Computed values

When Rh₂Sb(100) (space group Pnma, #62) (8.5 Å thick) is calculated with r2SCAN+D3(BJ)-ATM, the surface energy σ is 1.54 J/m^2.
When LaCu₂Si₂ (space group Fmmm, #69) is calculated with HSE, the DOS within ~0.4 eV of EF is 0.220 states/eV per atom, the polycrystalline shear modulus in the Voigt-Reuss-Hill approximation is 76.12 GPa, the VRH-averaged elastic modulus E is 185.0 GPa, the VRH Poisson's ratio is 0.215, the polycrystalline P-wave velocity is 5.798 km s⁻¹ and the vt (polycrystal) is 3.493 km s⁻¹.